Task: estimate the r2SCAN on HSE06 geometries result for a Ni(Si) center in zinc-blende SiGe (ordered alloy, +1 charge state, total spin 1/2, near-C3v symmetry) (remark: sensitive to the k-mesh).
Answer: total spin population on the Ge atoms 0.34 electrons, total spin population on the Ni atoms 0.47 electrons and total spin population on the Si atoms 0.20 electrons

Q: What does DFT-HSE06 give for Vac(Ge)–Vac(O) in alpha-quartz germanium(IV) oxide (space group P3121) (+1 charge state, S = 1/2, symmetry close to C1)?
A: The total spin population on the Ge atoms is -0.01 electrons and the total spin population on the O atoms is 1.01 electrons.

Task: estimate the DFT-HSE06 result for Ge on La's site next to Si on La's site in hexagonal La2O3 (space group P-3m1) (charge +1, spin 1/2, about C1 symmetry) (remark: this charge is never the stable one).
Answer: total spin population on the Ge atoms 0.50 electrons, total spin population on the La atoms 0.03 electrons, total spin population on the O atoms 0.48 electrons and total spin population on the Si atoms 0.00 electrons

Q: What does DD-PBE0 on HSE06 geometries give for Si(Ge)–H(i) in alpha-germanium (experimental lattice constants, 0 charge state, S = 1/2, approximate C_3v symmetry) (remark: this charge is never the stable one; probably depends on the cell's size)?
A: The total spin population on the Ge atoms is 0.87 electrons, the total spin population on the H atoms is 0.05 electrons and the total spin population on the Si atoms is 0.08 electrons.